compound & system & functional & remark & result \\
\hline
the aqueous oxidation of the Si-H bond of SiH2F-H by peracetic acid & 3 further explicit waters, etchant at 1 mol/L, multistep oxidation & DLPNO-CCSD(T)/CBS//B3LYP-D4 plus ωB97M-V/SMD solvation & this method missed its lab check & Gibbs energy of the reactant complex relative to the separated reactants (25 °C) 25.3 kJ/mol; Gibbs energy of the first transition state relative to the separated reactants (Si-O forms and H transfer, 25 °C) 46.2 kJ/mol; Gibbs energy of the intermediate relative to the separated reactants (adduct, 25 °C) 47.0 kJ/mol; Gibbs energy of the second transition state relative to the separated reactants (H-O forms, Si-H breaks, O-O breaks and H transfer, 25 °C) 90.4 kJ/mol; Gibbs energy of the product complex relative to the separated reactants (25 °C) -433.9 kJ/mol \\
aqueous cleavage of the Si-As bond of SiH2(OH)-AsH2 (a cluster model of arsenic-doped silicon) by OH⁻ & 3 further explicit waters, etchant at 1 mol/L, associative path & r²SCAN-D4/SMD//B3LYP-D4 & this method missed its lab check & Gibbs energy of the reactant complex relative to the separated reactants (25 °C) -16.5 kJ/mol; Gibbs energy of the first transition state relative to the separated reactants (Si-O forms and H transfer, 25 °C) 37.0 kJ/mol; Gibbs energy of the first intermediate relative to the separated reactants (adduct, 25 °C) 0.2 kJ/mol; Gibbs energy of the second intermediate relative to the separated reactants (with the bond broken and a new group on the center, 25 °C) -37.1 kJ/mol; Gibbs energy of the third transition state relative to the separated reactants (H transfer, 25 °C) -30.8 kJ/mol; Gibbs energy of the product complex relative to the separated reactants (25 °C) -74.2 kJ/mol \\
the aqueous cleavage of the Sn-O bond of Sn(OH)3-OZn(OH)(H2O)2 (a cluster model of an oxide of In, Ga, Zn or Sn, such as IGZO or ITO) by H3PO4 & 3 further explicit waters, etchant at 1 mol/L, a path on which the metal first binds the new group & LC-ωPBE-D3(BJ)/SMD//B3LYP-D4 & this method missed its lab check; includes the metal's uptake of water; the metal may hold too few waters; forms with a further bridge, which can be much lower, were left out & Gibbs energy of the reactant complex relative to the separated reactants (25 °C) -110.4 kJ/mol; Gibbs energy of the first intermediate relative to the separated reactants (with the bond whole and a new group other than water on the metal, 25 °C) -142.9 kJ/mol; Gibbs energy of the second intermediate relative to the separated reactants (with the bond whole and a new group other than water on the metal, 25 °C) -111.9 kJ/mol; Gibbs energy of the third transition state relative to the separated reactants (Sn-O breaks, 25 °C) -96.5 kJ/mol; Gibbs energy of the product complex relative to the separated reactants (25 °C) -104.0 kJ/mol \\
cleavage of the Zr–O bond by HF in water for the Zr(OH)$_{3}$-OZr(OH)$_{3}$ cluster model of ZrO$_{2}$ & 3 further explicit waters, etchant at 1 mol/L, a path on which the metal first binds the new group & PBE0-D3(BJ)/SMD//B3LYP-D4 & this method missed its lab check; includes the metal's uptake of water; the metal may hold too few waters; forms with a further bridge, which can be much lower, were left out & Gibbs energy of the reactant complex relative to the separated reactants (25 °C) -48.0 kJ/mol; Gibbs energy of the first transition state relative to the separated reactants (Zr-F forms, 25 °C) -28.1 kJ/mol; Gibbs energy of the intermediate relative to the separated reactants (with the bond whole and a new group other than water on the metal, 25 °C) -94.0 kJ/mol; Gibbs energy of the second transition state relative to the separated reactants (Zr-O breaks, 25 °C) -49.0 kJ/mol; Gibbs energy of the product complex relative to the separated reactants (25 °C) -68.7 kJ/mol \\